CsPbO6I (space group #149) by hybrid DFT (HSE06) → calculated direct gap Eg,dir 3.267 eV